DFT results

formula & symmetry & case & method & average volume per atom [Å³/atom] \\
\hline
α-N & Pa$\bar{3}$ & at 3 gigapascals & LDA & 13.9 \\